BaCaZr2O6 (space group Fm-3m); DFT (LDA); formation energy per atom: -3.60 eV atom⁻¹
rhombohedral Zn2Cd3S3Se2 (space group R3m); SevenNet-l3i5 (machine-learned potential); formation energy per atom: -0.68 eV atom⁻¹
orthorhombic Mn2La2SiO7 (space group P2_12_12); PBE+U; formation energy per atom: -3.11 eV atom⁻¹
fluorite-type strontium bromide; DFT-PBE; formation energy per atom: -2.24 eV atom⁻¹; vs experiment: SrBr2 (P4/n): formation enthalpy = -715.9 kJ/mol (298 K)